Simulation summary

## KCaI₂Br (P1)
PET-OMat-S (machine-learned potential) results
shear sound speed (polycrystalline): 1.144 km s⁻¹
Θ_D (elastic): 108.6 K

## Au6Sb3TeSe2 (Cm)
PET-OMAD-S (machine-learned potential) results
shear sound speed (polycrystalline): 1.319 km s⁻¹
Θ_D (elastic): 158.3 K

## BeCuGaTe₃ (Cm)
DFT-PBEsol results
shear sound speed (polycrystalline): 2.287 km s⁻¹
Θ_D (elastic): 259.1 K

## In₂SiGeO₆ (P31m)
MACE-MPA-0 (machine-learned potential) results
shear sound speed (polycrystalline): 3.109 km s⁻¹
Θ_D (elastic): 421.3 K

## CuAl₄GaO₈ (R3m)
DFT-PBEsol results
shear sound speed (polycrystalline): 4.159 km s⁻¹
Θ_D (elastic): 656.0 K

## Nb₂Ag (Fmmm)
DFT-PBEsol results
shear sound speed (polycrystalline): 2.487 km s⁻¹
Θ_D (elastic): 322.6 K

## Nb₁₀MnRe (I4/mmm)
MACE-MPA-0 (machine-learned potential) results
shear sound speed (polycrystalline): 2.060 km s⁻¹
Θ_D (elastic): 268.5 K

## ordered Sn₀.₂₅Ge₀.₇₅Se₂ (C2)
DFT-PBEsol results
shear sound speed (polycrystalline): 1.428 km s⁻¹
Θ_D (elastic): 155.8 K
directionally averaged hole effective mass (harmonic mean): 0.387 m_e

## Mn₂SnTe₄ (Cmmm)
DFT-PBEsol results
remark: not the ground state
shear sound speed (polycrystalline): 1.901 km s⁻¹
Θ_D (elastic): 213.5 K

## ordered RbI₀.₅Cl₀.₅ (Amm2)
PET-OMAD-S (machine-learned potential) results
shear sound speed (polycrystalline): 1.297 km s⁻¹
Θ_D (elastic): 124.7 K

## Cs₂RbGaF₆ (C2/m)
DFT-r2SCAN results
shear sound speed (polycrystalline): 1.917 km s⁻¹
Θ_D (elastic): 238.4 K

## Ti₂Cr₃Mo (R-3m)
MACE-MPA-0 (machine-learned potential) results
shear sound speed (polycrystalline): 2.799 km s⁻¹
Θ_D (elastic): 386.6 K

## ordered Ga₀.₂Al₀.₈Sb (I-4m2)
DFT-PBEsol results
shear sound speed (polycrystalline): 2.559 km s⁻¹
Θ_D (elastic): 275.3 K

## MgK₂ZnH₅F (I4mm)
DFT-PBEsol results
shear sound speed (polycrystalline): 3.096 km s⁻¹
Θ_D (elastic): 444.7 K

## Cs₂PoBr₅Cl (I4mm)
DFT-PBEsol results
shear sound speed (polycrystalline): 1.139 km s⁻¹
Θ_D (elastic): 114.2 K

## CaMg₂AsP (P3m1), superlattice period 1 + 1
DFT-PBEsol results
shear sound speed (polycrystalline): 3.718 km s⁻¹
Θ_D (elastic): 436.4 K

## MgNb₂O₆ (magnesium niobate) (P2₁/c)
DFT-PBEsol results
shear sound speed (polycrystalline): 3.605 km s⁻¹
Θ_D (elastic): 523.2 K

## Rb₄Li₂BiSb (Amm2)
DFT-PBEsol results
shear sound speed (polycrystalline): 1.376 km s⁻¹
Θ_D (elastic): 134.4 K

## Ba₂Pd₂TeSe (C2/m)
SevenNet-0 (machine-learned potential) results
shear sound speed (polycrystalline): 1.579 km s⁻¹
Θ_D (elastic): 173.1 K

## Ta₄Rh₃Au₅ (Cm)
PET-OMat-S (machine-learned potential) results
shear sound speed (polycrystalline): 1.716 km s⁻¹
Θ_D (elastic): 225.6 K

## Na₂AgTlBr₅Cl (P1)
PET-OMat-S (machine-learned potential) results
shear sound speed (polycrystalline): 0.997 km s⁻¹
Θ_D (elastic): 107.9 K

## Nb2CuAg3 (P-6m2)
MACE-MPA-0 (machine-learned potential) results
shear sound speed (polycrystalline): 2.055 km s⁻¹
Θ_D (elastic): 269.9 K

## B₅P₃AsSb (R3m)
GFN1-xTB (tight binding) results
shear sound speed (polycrystalline): 5.208 km s⁻¹
Θ_D (elastic): 726.2 K

## W₈AlC₃ (P422)
DFT-PBEsol results
shear sound speed (polycrystalline): 2.477 km s⁻¹
Θ_D (elastic): 356.9 K